Relaxed structures from a DFT study of cyclo[CH2CH2CH2CH2CH] adsorbed on Rh(100)

They can include metastable forms and reference structures, such as a clean host or a free molecule. Learned potentials proposed many of the starting structures, and made any amorphous part.

A slab (C5H9Rh80), relaxed in rev-vdW-DF2 with the first 48 atoms held:
94
Lattice="10.7803 0 0 0 10.7803 0 0 0 25" pbc="T T F"
Rh 0 0 6
Rh 2.695 0 6
Rh 5.39 0 6
Rh 8.085 0 6
Rh 0 2.695 6
Rh 2.695 2.695 6
Rh 5.39 2.695 6
Rh 8.085 2.695 6
Rh 0 5.39 6
Rh 2.695 5.39 6
Rh 5.39 5.39 6
Rh 8.085 5.39 6
Rh 0 8.085 6
Rh 2.695 8.085 6
Rh 5.39 8.085 6
Rh 8.085 8.085 6
Rh 1.347 1.347 7.906
Rh 4.043 1.347 7.906
Rh 6.738 1.347 7.906
Rh 9.433 1.347 7.906
Rh 1.347 4.043 7.906
Rh 4.043 4.043 7.906
Rh 6.738 4.043 7.906
Rh 9.433 4.043 7.906
Rh 1.347 6.738 7.906
Rh 4.043 6.738 7.906
Rh 6.738 6.738 7.906
Rh 9.433 6.738 7.906
Rh 1.347 9.433 7.906
Rh 4.043 9.433 7.906
Rh 6.738 9.433 7.906
Rh 9.433 9.433 7.906
Rh 0 0 9.811
Rh 2.695 0 9.811
Rh 5.39 0 9.811
Rh 8.085 0 9.811
Rh 0 2.695 9.811
Rh 2.695 2.695 9.811
Rh 5.39 2.695 9.811
Rh 8.085 2.695 9.811
Rh 0 5.39 9.811
Rh 2.695 5.39 9.811
Rh 5.39 5.39 9.811
Rh 8.085 5.39 9.811
Rh 0 8.085 9.811
Rh 2.695 8.085 9.811
Rh 5.39 8.085 9.811
Rh 8.085 8.085 9.811
Rh 1.346 1.349 11.731
Rh 6.741 1.347 11.728
Rh 9.431 1.348 11.729
Rh 4.044 1.351 11.73
Rh 1.347 4.045 11.732
Rh 4.042 4.045 11.731
Rh 6.741 4.043 11.727
Rh 9.432 4.04 11.728
Rh 1.349 6.739 11.744
Rh 4.04 6.738 11.746
Rh 6.734 6.741 11.736
Rh 9.433 6.739 11.733
Rh 1.349 9.432 11.742
Rh 4.044 9.437 11.74
Rh 6.734 9.428 11.739
Rh 9.433 9.432 11.735
Rh 5.399 5.373 13.548
Rh 10.77 5.381 13.547
Rh 2.696 0.015 13.552
Rh 5.396 0.014 13.55
Rh 10.775 0.007 13.553
Rh 0.002 2.695 13.555
Rh 2.695 2.698 13.554
Rh 5.389 2.696 13.553
Rh 8.085 2.695 13.556
Rh 2.7 5.381 13.57
Rh 8.085 5.391 13.555
Rh -0.001 8.086 13.563
Rh 2.704 8.106 13.622
Rh 5.396 8.087 13.589
Rh 8.092 8.084 13.557
Rh 8.085 10.779 13.556
H 4.959 7.768 15.49
H 2.451 5.598 15.708
C 2.794 8.374 15.705
H 2.62 9.462 15.804
H 0.788 7.426 15.874
C 4.141 7.93 16.271
C 1.746 7.525 16.424
H 4.628 5.821 16.749
C 2.456 6.194 16.662
H 4.58 8.711 16.915
C 3.894 6.596 17.016
H 1.974 5.554 17.415
H 1.5 8.002 17.395
H 3.977 6.765 18.102

A slab (C5H9Rh80), relaxed in rev-vdW-DF2 with the first 48 atoms held:
94
Lattice="10.7803 0 0 0 10.7803 0 0 0 25" pbc="T T F"
Rh 0 0 6
Rh 2.695 0 6
Rh 5.39 0 6
Rh 8.085 0 6
Rh 0 2.695 6
Rh 2.695 2.695 6
Rh 5.39 2.695 6
Rh 8.085 2.695 6
Rh 0 5.39 6
Rh 2.695 5.39 6
Rh 5.39 5.39 6
Rh 8.085 5.39 6
Rh 0 8.085 6
Rh 2.695 8.085 6
Rh 5.39 8.085 6
Rh 8.085 8.085 6
Rh 1.347 1.347 7.906
Rh 4.043 1.347 7.906
Rh 6.738 1.347 7.906
Rh 9.433 1.347 7.906
Rh 1.347 4.043 7.906
Rh 4.043 4.043 7.906
Rh 6.738 4.043 7.906
Rh 9.433 4.043 7.906
Rh 1.347 6.738 7.906
Rh 4.043 6.738 7.906
Rh 6.738 6.738 7.906
Rh 9.433 6.738 7.906
Rh 1.347 9.433 7.906
Rh 4.043 9.433 7.906
Rh 6.738 9.433 7.906
Rh 9.433 9.433 7.906
Rh 0 0 9.811
Rh 2.695 0 9.811
Rh 5.39 0 9.811
Rh 8.085 0 9.811
Rh 0 2.695 9.811
Rh 2.695 2.695 9.811
Rh 5.39 2.695 9.811
Rh 8.085 2.695 9.811
Rh 0 5.39 9.811
Rh 2.695 5.39 9.811
Rh 5.39 5.39 9.811
Rh 8.085 5.39 9.811
Rh 0 8.085 9.811
Rh 2.695 8.085 9.811
Rh 5.39 8.085 9.811
Rh 8.085 8.085 9.811
Rh 1.349 1.347 11.73
Rh 4.044 1.346 11.73
Rh 9.435 1.345 11.725
Rh 6.733 1.351 11.727
Rh 1.347 4.045 11.746
Rh 4.046 4.042 11.736
Rh 6.741 4.047 11.74
Rh 9.43 4.039 11.738
Rh 1.346 6.733 11.748
Rh 4.046 6.738 11.732
Rh 6.741 6.733 11.74
Rh 9.435 6.74 11.742
Rh 1.347 9.428 11.733
Rh 4.042 9.436 11.73
Rh 6.736 9.432 11.727
Rh 9.431 9.432 11.728
Rh 8.076 2.68 13.546
Rh 10.775 2.668 13.547
Rh 5.393 -0.001 13.556
Rh 8.085 0.005 13.552
Rh 2.703 2.689 13.581
Rh 5.401 2.691 13.555
Rh 2.708 5.396 13.585
Rh 5.398 5.397 13.559
Rh 8.12 5.411 13.625
Rh 10.764 5.367 13.616
Rh 0.011 8.108 13.563
Rh 2.704 8.088 13.552
Rh 5.382 8.088 13.552
Rh 8.065 8.106 13.556
Rh 2.693 10.778 13.556
Rh 10.779 10.778 13.551
H 2.719 4.036 14.716
C 8.852 5.423 15.645
H 10.392 7.929 15.648
C 10.275 5.063 15.667
H 10.512 3.995 15.811
H 8.139 4.622 15.916
H 8.013 7.479 15.886
H 1.275 6.242 16.275
C 8.697 6.755 16.381
C 10.124 7.298 16.54
C 0.232 6.051 16.565
H 8.245 6.555 17.372
H 10.249 7.956 17.411
H 0.253 5.621 17.587

A slab (C5H9Rh80), relaxed in rev-vdW-DF2 with the first 48 atoms held:
94
Lattice="10.7803 0 0 0 10.7803 0 0 0 25" pbc="T T F"
Rh 0 0 6
Rh 2.695 0 6
Rh 5.39 0 6
Rh 8.085 0 6
Rh 0 2.695 6
Rh 2.695 2.695 6
Rh 5.39 2.695 6
Rh 8.085 2.695 6
Rh 0 5.39 6
Rh 2.695 5.39 6
Rh 5.39 5.39 6
Rh 8.085 5.39 6
Rh 0 8.085 6
Rh 2.695 8.085 6
Rh 5.39 8.085 6
Rh 8.085 8.085 6
Rh 1.347 1.347 7.906
Rh 4.043 1.347 7.906
Rh 6.738 1.347 7.906
Rh 9.433 1.347 7.906
Rh 1.347 4.043 7.906
Rh 4.043 4.043 7.906
Rh 6.738 4.043 7.906
Rh 9.433 4.043 7.906
Rh 1.347 6.738 7.906
Rh 4.043 6.738 7.906
Rh 6.738 6.738 7.906
Rh 9.433 6.738 7.906
Rh 1.347 9.433 7.906
Rh 4.043 9.433 7.906
Rh 6.738 9.433 7.906
Rh 9.433 9.433 7.906
Rh 0 0 9.811
Rh 2.695 0 9.811
Rh 5.39 0 9.811
Rh 8.085 0 9.811
Rh 0 2.695 9.811
Rh 2.695 2.695 9.811
Rh 5.39 2.695 9.811
Rh 8.085 2.695 9.811
Rh 0 5.39 9.811
Rh 2.695 5.39 9.811
Rh 5.39 5.39 9.811
Rh 8.085 5.39 9.811
Rh 0 8.085 9.811
Rh 2.695 8.085 9.811
Rh 5.39 8.085 9.811
Rh 8.085 8.085 9.811
Rh 4.043 1.349 11.733
Rh 6.739 1.349 11.744
Rh 9.43 1.348 11.746
Rh 1.343 1.351 11.737
Rh 1.344 4.038 11.739
Rh 4.043 4.042 11.735
Rh 6.739 4.042 11.742
Rh 9.434 4.047 11.74
Rh 1.351 6.737 11.728
Rh 4.041 6.739 11.729
Rh 6.736 6.74 11.731
Rh 9.434 6.741 11.73
Rh 1.351 9.433 11.728
Rh 4.042 9.431 11.728
Rh 6.737 9.435 11.732
Rh 9.432 9.435 11.731
Rh 0.006 5.405 13.55
Rh 0.009 10.764 13.548
Rh 5.38 10.771 13.548
Rh 2.695 0.001 13.555
Rh 0.006 2.696 13.589
Rh 2.702 2.694 13.557
Rh 5.389 2.696 13.562
Rh 8.094 2.716 13.623
Rh 2.695 5.389 13.556
Rh 5.385 5.397 13.553
Rh 8.086 5.405 13.552
Rh 2.695 8.085 13.556
Rh 5.392 8.085 13.555
Rh 8.085 8.088 13.554
Rh 10.779 8.086 13.553
Rh 8.09 10.772 13.571
H 10.356 2.425 15.494
H 7.88 0.212 15.715
C 8.18 2.993 15.706
H 7.989 4.078 15.802
H 6.189 2.015 15.881
C 9.533 2.572 16.273
C 7.146 2.129 16.428
H 10.055 0.471 16.75
C 7.877 0.809 16.668
H 9.959 3.361 16.916
C 9.309 1.234 17.018
H 7.406 0.165 17.423
H 6.896 2.605 17.399
H 9.393 1.405 18.104

A slab (C5H9Rh80), relaxed in rev-vdW-DF2 with the first 48 atoms held:
94
Lattice="10.7803 0 0 0 10.7803 0 0 0 25" pbc="T T F"
Rh 0 0 6
Rh 2.695 0 6
Rh 5.39 0 6
Rh 8.085 0 6
Rh 0 2.695 6
Rh 2.695 2.695 6
Rh 5.39 2.695 6
Rh 8.085 2.695 6
Rh 0 5.39 6
Rh 2.695 5.39 6
Rh 5.39 5.39 6
Rh 8.085 5.39 6
Rh 0 8.085 6
Rh 2.695 8.085 6
Rh 5.39 8.085 6
Rh 8.085 8.085 6
Rh 1.347 1.347 7.906
Rh 4.043 1.347 7.906
Rh 6.738 1.347 7.906
Rh 9.433 1.347 7.906
Rh 1.347 4.043 7.906
Rh 4.043 4.043 7.906
Rh 6.738 4.043 7.906
Rh 9.433 4.043 7.906
Rh 1.347 6.738 7.906
Rh 4.043 6.738 7.906
Rh 6.738 6.738 7.906
Rh 9.433 6.738 7.906
Rh 1.347 9.433 7.906
Rh 4.043 9.433 7.906
Rh 6.738 9.433 7.906
Rh 9.433 9.433 7.906
Rh 0 0 9.811
Rh 2.695 0 9.811
Rh 5.39 0 9.811
Rh 8.085 0 9.811
Rh 0 2.695 9.811
Rh 2.695 2.695 9.811
Rh 5.39 2.695 9.811
Rh 8.085 2.695 9.811
Rh 0 5.39 9.811
Rh 2.695 5.39 9.811
Rh 5.39 5.39 9.811
Rh 8.085 5.39 9.811
Rh 0 8.085 9.811
Rh 2.695 8.085 9.811
Rh 5.39 8.085 9.811
Rh 8.085 8.085 9.811
Rh 4.041 1.346 11.74
Rh 9.43 1.349 11.734
Rh 1.349 1.351 11.749
Rh 6.731 1.351 11.737
Rh 1.349 4.038 11.747
Rh 4.043 4.047 11.741
Rh 6.737 4.038 11.742
Rh 9.428 4.045 11.732
Rh 1.344 6.737 11.731
Rh 4.042 6.741 11.725
Rh 6.74 6.736 11.726
Rh 9.433 6.74 11.73
Rh 1.349 9.437 11.732
Rh 4.042 9.435 11.729
Rh 6.74 9.435 11.729
Rh 9.431 9.429 11.729
Rh 2.688 5.415 13.549
Rh 5.401 5.405 13.546
Rh 2.712 2.725 13.623
Rh 5.357 2.676 13.621
Rh 8.076 2.698 13.558
Rh 10.763 2.701 13.583
Rh 8.086 5.391 13.555
Rh 10.772 5.394 13.554
Rh 0.002 8.084 13.556
Rh 2.696 8.086 13.552
Rh 5.39 8.082 13.552
Rh 8.082 8.082 13.556
Rh 2.695 10.756 13.564
Rh 5.408 10.76 13.556
Rh 8.079 10.775 13.551
Rh 10.769 10.774 13.576
H 10.651 1.338 14.705
C 4.653 2.665 15.644
H 3.042 0.203 15.664
C 3.237 3.055 15.669
H 3.027 4.13 15.803
H 5.438 0.586 15.867
H 5.385 3.448 15.918
H 1.437 1.935 16.332
C 4.781 1.327 16.375
C 3.342 0.824 16.553
C 2.492 2.096 16.592
H 3.211 0.168 17.425
H 5.255 1.509 17.359
H 2.514 2.533 17.611

A slab (C5H9Rh80), relaxed in rev-vdW-DF2 with the first 48 atoms held:
94
Lattice="10.7803 0 0 0 10.7803 0 0 0 25" pbc="T T F"
Rh 0 0 6
Rh 2.695 0 6
Rh 5.39 0 6
Rh 8.085 0 6
Rh 0 2.695 6
Rh 2.695 2.695 6
Rh 5.39 2.695 6
Rh 8.085 2.695 6
Rh 0 5.39 6
Rh 2.695 5.39 6
Rh 5.39 5.39 6
Rh 8.085 5.39 6
Rh 0 8.085 6
Rh 2.695 8.085 6
Rh 5.39 8.085 6
Rh 8.085 8.085 6
Rh 1.347 1.347 7.906
Rh 4.043 1.347 7.906
Rh 6.738 1.347 7.906
Rh 9.433 1.347 7.906
Rh 1.347 4.043 7.906
Rh 4.043 4.043 7.906
Rh 6.738 4.043 7.906
Rh 9.433 4.043 7.906
Rh 1.347 6.738 7.906
Rh 4.043 6.738 7.906
Rh 6.738 6.738 7.906
Rh 9.433 6.738 7.906
Rh 1.347 9.433 7.906
Rh 4.043 9.433 7.906
Rh 6.738 9.433 7.906
Rh 9.433 9.433 7.906
Rh 0 0 9.811
Rh 2.695 0 9.811
Rh 5.39 0 9.811
Rh 8.085 0 9.811
Rh 0 2.695 9.811
Rh 2.695 2.695 9.811
Rh 5.39 2.695 9.811
Rh 8.085 2.695 9.811
Rh 0 5.39 9.811
Rh 2.695 5.39 9.811
Rh 5.39 5.39 9.811
Rh 8.085 5.39 9.811
Rh 0 8.085 9.811
Rh 2.695 8.085 9.811
Rh 5.39 8.085 9.811
Rh 8.085 8.085 9.811
Rh 1.347 1.349 11.734
Rh 6.737 1.344 11.74
Rh 9.431 1.349 11.742
Rh 4.046 1.352 11.738
Rh 1.347 4.041 11.732
Rh 4.047 4.039 11.736
Rh 6.741 4.043 11.746
Rh 9.431 4.042 11.744
Rh 1.348 6.74 11.728
Rh 4.039 6.738 11.727
Rh 6.738 6.736 11.731
Rh 9.433 6.736 11.732
Rh 1.349 9.432 11.729
Rh 4.039 9.434 11.728
Rh 6.737 9.43 11.73
Rh 9.434 9.431 11.731
Rh 0.01 5.399 13.548
Rh 5.38 5.407 13.547
Rh 5.384 10.766 13.55
Rh 2.695 0.002 13.556
Rh 0 2.695 13.561
Rh 2.687 2.696 13.556
Rh 5.383 2.693 13.588
Rh 8.074 2.678 13.627
Rh 2.695 5.389 13.555
Rh 8.08 5.401 13.57
Rh 2.695 8.085 13.556
Rh 5.391 8.085 13.553
Rh 8.085 8.083 13.554
Rh 10.778 8.085 13.555
Rh 0.004 10.775 13.553
Rh 8.084 10.766 13.552
H 5.78 2.94 15.493
C 7.975 2.437 15.715
H 8.231 5.23 15.701
H 8.187 1.357 15.821
H 9.945 3.452 15.905
C 6.61 2.836 16.272
C 8.984 3.328 16.441
C 8.228 4.637 16.658
H 6.044 4.937 16.685
H 6.207 2.049 16.932
C 6.796 4.194 16.989
H 9.228 2.866 17.42
H 8.676 5.296 17.415
H 6.691 4.05 18.076
